{"compound": "4H-silicon carbide", "system": "iron at the carbon position (FeC), site 2a, first coordination shell 4 × Si, average site–Si distance 1.89 Å", "method": "HSE06", "remark": "this method missed its lab check on levels", "zero phonon line (hole capture at charge 0) [eV]": 1.89, "relaxation energy (hole capture at charge 0) [eV]": 0.50, "mean phonon energy (hole capture at charge 0) [meV]": 71, "lower bound on the Huang Rhys factor (hole capture at charge 0)": 7.1, "classical barrier to nonradiative capture (hole capture at charge 0) [eV]": 0.95, "emission peak if radiative (hole capture at charge 0) [eV]": 1.39}